First-principles data

| compound | system | theory | remark | removal energy (at the easiest site found, with any ligands taken from the surface) [eV] |
|---|---|---|---|---|
| silicon (111) surface, fully chlorine-terminated with one Cl per top Si atom, after adsorbing 1.7 Cl per nm² | removal of one surface atom as SiCl(g), 1.15 nm² surface cell | r2SCAN+rVV10 | not checked against measurements; a rebuilt layer, which a real surface needn't reach; an upper bound | 5.39 |